With r2SCAN+rVV10, we obtain for Cl5K3Mn [P63/mcm] a D_calc of 2.54 g cm⁻³, an energy relative to competing phases of 63 meV atom⁻¹ and an energy of cohesion of 3.47 eV/atom.
Calculations on Li2MgSe4Sn [Pc] with r2SCAN+rVV10 yield a D_calc of 3.85 g cm⁻³, an energy relative to competing phases of -10 meV atom⁻¹ and an energy of cohesion of 3.51 eV/atom. When Li2MgSe4Sn (orthorhombic) is measured, the density is 3.867 g/cm³ (calculated from X-ray cell).
With r2SCAN+rVV10, we obtain for H6O2Si2 [P21] a D_calc of 1.41 g cm⁻³, an energy relative to competing phases of 124 meV atom⁻¹ and an energy of cohesion of 3.73 eV/atom.
With r2SCAN, we obtain for GeRhSr [Pnma] a D_calc of 7.02 g cm⁻³, an energy of cohesion of 4.35 eV/atom and an electronic DOS g(E_F) of 0.54 per eV per atom.